Calculated properties

## F-decorated O vacancy near the interface of amorphous SiO₂ on amorphous InGaZnO₄, within non-crystalline InGaZnO₄, 1.3 Å from interface no. 1
DFT (r2SCAN) results
remark: one site in one model; not checked against measurements
binding energy with respect to atomic F (positive = exothermic binding), q = +1 → +1: 6.10 eV

## defect complex of N_O and F near the interface of amorphous Al₂O₃ on amorphous InGaZnO₄, within non-crystalline InGaZnO₄, 6.5 Å from interface no. 1
hybrid DFT (HSE06) results
remark: one site in one model; not checked against measurements
binding energy with respect to atomic F (positive = exothermic binding), q = -1 → -1: 2.52 eV
energy gain on capture of a free F atom (positive if bound), Fermi level at the a-InGaZnO₄ conduction band minimum: 3.30 eV